First-principles data

| Compound | Space group | System | Functional | Remark | A_iso(¹⁷⁷Hf) [MHz] | Axial part (A∥ − A_iso)/2 of the ¹⁷⁷Hf hyperfine tensor [MHz] |
|---|---|---|---|---|---|---|
| monoclinic hafnia | P2_1/c, monoclinic | Cu(i)-S(O) associate, charge 0, spin 1/2, on the O site with 3 Hf at a mean 2.08 Å, about C1 symmetry, nucleus: Hf with 7 O at 2.03 to 2.29 Å, 4.4 Å from the atom with the most spin | DD-PBE0 on HSE06 geometries | hardly checked against measurements for such a metal; this charge is never the stable one; the orbital term is left out, and may be large; the isotropic part lacks core polarization | 42.6 | 1.23 |